Calculated properties

We ran HSE06 ΔSCF on r2SCAN+rVV10 geometries on a surface O atom (bonded to 2 Al, and to Si of the adsorbate; 0.5 Å above the adsorbate-free surface's top heavy atom) beside reacted SiMe2(NMe2)2 (split into C4H12NSi (on Al and O) and C2H6N (on Al)) on clean α-Al2O3(0001) slab (surface coverage 0.73 nm⁻²) (remark: its lab check passed, but had no case like this; other products may be lower) and found that its O 1s XPS binding energy referred to the vacuum level of the surface before adsorption and calibrated to a single measured peak is 536.43 eV and its O 1s binding energy shift relative to the substrate peak is 1.20 eV.